{"formula": "ZnS", "sg": "F-43m", "case": "on the lattice of ZnSe", "xc": "B3PW91", "theoretical smallest direct gap [eV]": 2.855, "measured": "unstrained ZnS (sphalerite, F-43m): band gap 3.6 eV (at Γ)"}
{"formula": "Y-Ni-Al compound YNi₄Al", "sg": "P6̄m2", "case": "biaxially strained by +1% in the (101̄0) plane", "xc": "PBE", "lattice constant c [Å]": 3.904, "density [g/cm³]": 6.708, "mean distance to the nearest neighbour [Å]": 2.505, "shortest distance from Al to its first shell of neighbours [Å]": 2.437, "longest distance from Al to its first shell of neighbours [Å]": 2.458, "strain normal to the (10-10) plane [%]": -0.857}